Calculated properties

LaGaSb2 (space group P6/mmm), 121Sb Mössbauer spectrum / r²SCAN+rVV10 / mean isomer shift δ with respect to InSb: -0.48 mm/s
Zn2Ag2Ba3Sb4 (space group P-3m1, trigonal), 121Sb Mössbauer effect / r²SCAN+rVV10 / mean isomer shift δ with respect to InSb: 1.16 mm/s
Ca3Pd2Sb4 (space group C2/m), 121Sb Mössbauer spectrum / r²SCAN+rVV10 / mean isomer shift δ with respect to InSb: 0.04 mm/s
Sb3TeSe6 (space group P21/m), 121Sb Mössbauer spectrum / r²SCAN+rVV10 / mean isomer shift δ with respect to InSb: -6.75 mm/s
ZnEuSb2 (space group P4/nmm, tetragonal), 121Sb Mössbauer effect / r²SCAN+rVV10 / mean isomer shift δ with respect to InSb: -0.24 mm/s
Ti10NiSb5 (space group I422), 121Sb Mössbauer spectrum / r²SCAN / mean isomer shift δ with respect to InSb: 2.37 mm/s
SnLaSb2 (space group C2221, orthorhombic), 121Sb Mössbauer effect / r²SCAN+rVV10 / mean isomer shift δ with respect to InSb: -0.83 mm/s
Sb2S3O12 (space group R-3, rhombohedral), 121Sb Mössbauer effect / r²SCAN / mean isomer shift δ with respect to InSb: -8.97 mm/s